antipolar orthorhombic (Pbca) Hf0.25Zr0.75O2 doped with 12.5 cat.% Al, charge-compensated by oxygen vacancies on 3.12% of the O sites, 0 GPa, Zr21Hf7Al4O62 quasirandom supercell, single configuration
functional: r²SCAN
remark: not checked against measurements
calculated band gap (counting any defect levels): 4.11 eV

polar orthorhombic HfO2 (space group 29) with cation-site Nd at 6.25% and compensating O vacancies on 1.56% of the O sublattice, film orientation (001), 0% biaxial strain, single quasi-random Hf30Nd2O63 supercell, lowest unconstrained path located for switching 32 formula units
functional: HSE06 on r2SCAN+rVV10 geometries
remark: 4f levels left out
calculated band gap (at the transition state): 5.05 eV

HfSe2-supported HfSSe layer (S-Hf-Se bottom to top) in AbC AbC registry, stacking written from the bottom layer up, anion sites capitalized, lattice mismatch fully accommodated by strain
functional: HSE06 on r2SCAN+rVV10 geometries
remark: not checked against measurements
calculated band gap: 1.15 eV

polar orthorhombic HfO2 (space group 29) with cation-site Ho at 6.25% and compensating O vacancies on 1.56% of the O sublattice, fully relaxed, one Hf30Ho2O63 SQS, uniform shift-across (SA) switching path through Pbcm, O passing through the cation planes
functional: HSE06 on r2SCAN+rVV10 geometries
remark: 4f levels left out
calculated band gap (at the transition state): 4.78 eV